Calculated properties

Within PBEsol, Ir3Cu (P4/mmm) is found to have a directionally averaged resistivity–mean free path product of 6.495 10⁻¹⁶ Ω m², a ρλ perpendicular to the c-axis of 5.929 10⁻¹⁶ Ω m², a (ρλ)_c of 8.029 10⁻¹⁶ Ω m², a Hill-averaged Poisson ratio of 0.270, a polycrystalline longitudinal elastic wave velocity v_l of 5.196 km/s and a polycrystalline transverse sound velocity of 2.918 km/s. Within r2SCAN, RuIrGa2 (P4/mmm) is found to have a directionally averaged resistivity–mean free path product of 10.84 10⁻¹⁶ Ω m², a ρλ perpendicular to the c-axis of 10.87 10⁻¹⁶ Ω m², a (ρλ)_c of 10.76 10⁻¹⁶ Ω m², a Hill-averaged Poisson ratio of 0.304, a polycrystalline longitudinal elastic wave velocity v_l of 5.372 km/s and a polycrystalline transverse sound velocity of 2.852 km/s.